Simulation summary

Compound, Space group, System, Functional, Result
Sn4PbSeTe4, #160, -, mTASK, hole effective mass (harmonic mean over directions) 0.165 mₑ
Ag2HgZrS2TeSe, #1, -, LDA, hole effective mass (harmonic mean over directions) 0.704 mₑ
Mg2CdZnS4, R3m, -, TASK, hole effective mass (harmonic mean over directions) 1.286 mₑ
CaMg2AsP, #156, 1:1 superlattice, r2SCAN, hole effective mass (harmonic mean over directions) 0.351 mₑ; maximum zone-centre phonon frequency ω_max of the modelled cell 311.9 cm⁻¹